{"formula": "GaN", "case": "Mn–S complex (Mn_Ga–S_N), in its lowest form at each charge", "xc": "DFT-r2SCAN", "remark": "not checked against measurements", "relaxation volume (charge 0) [Å³]": 15.2, "slope of the formation energy with tensile biaxial strain in the (001) plane (charge 0) [meV/%]": -270, "slope of the formation energy with tensile strain under uniaxial stress along [100] (charge 0, minimum over orientations) [meV/%]": -105, "slope of the formation energy with tensile strain under uniaxial stress along [100] (charge 0, maximum over orientations) [meV/%]": -85}